Task: estimate the HSE06 hybrid DFT result for the point defect W$_\text{Zr}$ in m-ZrO$_{2}$ (charge +1, spin 1/2, about C1 symmetry, nucleus: Zr with 7 O at 2.04 to 2.27 Å, 3.33 Å from the atom with the most spin) (remark: hardly checked against measurements for such a metal; the isotropic part lacks core polarization).
Answer: anisotropic component (A∥ − A$_{iso}$)/2 of the ⁹¹Zr hyperfine tensor -0.57 MHz